{"compound": "ScGaAlN3", "space_group": "P3m1, trigonal", "system": "ε_biax = -0.75% in the (0001) plane", "method": "DSH", "calculated E_g (direct) [eV]": 3.534}